Simulation summary

Ta5N6 (P63/mcm), F migration by the interstitial mechanism by RPBE on rescaled r2SCAN geometries (remark: not checked against measurements; the real crystal is probably full of vacancies, unlike this ideal one) => diffusion barrier along [001] without ZPE correction 2.25 eV, ZPE-corrected migration barrier in the [001] direction (ZPE from r2SCAN) 2.27 eV
RuO₂ (P4₂/mnm), diffusion of interstitial S by DFT (r2SCAN) (remark: not checked against measurements; run without spin, though r2SCAN would give the crystal moments; a lower path may have been missed) => diffusion barrier along [001] without ZPE correction 1.71 eV, migration energy Em along [001] including zero-point energy 1.64 eV